Calculated properties

Within ωB97M-V//ωB97X-D3(BJ), gaseous Fe(CO)(NO)2 (name: carbonyldinitrosyliron) (remark: spin-contaminated) is found to have a Fe 3d share of the extra electron's orbital in the relaxed anion of 84 %, a Fe 4s share of the extra electron's orbital in the relaxed anion of 14 % and a root-mean-square radius of the extra electron's orbital in the relaxed anion of 1.1 Å. Within ωB97M-V//ωB97X-D3(BJ), gaseous FeCpH(CO) (name: carbonyl(cyclopentadienyl)hydridoiron) is found to have a Fe 3d share of the extra electron's orbital in the relaxed anion of 86 %, a C 2p share of the extra electron's orbital in the relaxed anion of 7 %, a Fe 4s share of the extra electron's orbital in the relaxed anion of 5 % and a root-mean-square radius of the extra electron's orbital in the relaxed anion of 1.1 Å.